Computed values

BaSnO3 [P2_1/c]
functional: r²SCAN
energy above the convex hull: 118 meV atom⁻¹
cohesion energy: 5.11 eV/atom
theoretical density: 6.67 g/cm³
heat of formation with spin-orbit effects included: -2.341 eV/atom
experimental value: BaSnO3 (Pm-3m): density = 7.24 g/cm³